Cd3Zn2S2Te3 (Imm2), (100) surface, 6.4 Å film by DFT (LDA) (remark: doubtful: it includes the strain energy of another functional's geometry) -> γ_surf 0.43 J/m²
SrPdSb(11-20) surface (P-6m2, #187), 9.1 Å film by HISS+SOC (remark: doubtful: it includes the strain energy of another functional's geometry) -> γ_surf 0.90 J/m²
NbV2C2 (R-3m), (11-20) surface, 7.5 Å film by SevenNet-0 (machine-learned potential) -> γ_surf 2.85 J/m²
Cd₂GeSe₄(1 0 1) surface (I-42m, #121), 5.2 Å film by DFT-r2SCAN -> γ_surf 0.26 J/m²
ZrIn₃(1 0 0) surface (I4/mmm, #139), 6.3 Å film by CHGNet 0.3.0 (machine-learned potential) -> γ_surf 0.49 J/m²
AuSn₂Sb(11-20) surface (R-3m, #166), 4.2 Å film by DFT-r2SCAN -> γ_surf 0.43 J/m²
BeZn₂Te₃(1 0 0) surface (Imm2, #44), 4.2 Å film by HSE12 (remark: doubtful: it includes the strain energy of another functional's geometry) -> γ_surf 0.24 J/m²
Y₂Sc₂Ge₂N(1 0 0) surface (I4/mmm, #139), 6.4 Å film by DFT-PBEsol -> γ_surf 1.60 J/m²